DFT results

Q: What does RPBE on rescaled r²SCAN geometries give for a Br interstitial (Br_i) in rhodium aluminide (RhAl) (Pm-3m) (Br2 partial pressure of 1 bar, provided no compound precipitates) (remark: not checked against measurements; the small cell strains the interstitial, raising its energy)?
A: The log10 of the bromine solubility (atoms per host atom) at 100 °C is -123.9, the log10 of the bromine solubility (atoms per host atom) at 400 °C is -70.6 and the log10 of the bromine solubility (atoms per host atom) at 800 °C is -45.8.

Task: estimate the PBEsol on rescaled r²SCAN geometries result for a Br interstitial (Br_i) in cobalt aluminide (CoAl) (Pm-3m) (Br2 partial pressure of 1 bar, provided no compound precipitates) (remark: not checked against measurements; run without spin, though r2SCAN would give the crystal moments; the small cell strains the interstitial, raising its energy).
Answer: log10 of the bromine solubility (atoms per host atom) at 100 °C -129.7, log10 of the bromine solubility (atoms per host atom) at 400 °C -73.9 and log10 of the bromine solubility (atoms per host atom) at 800 °C -48.0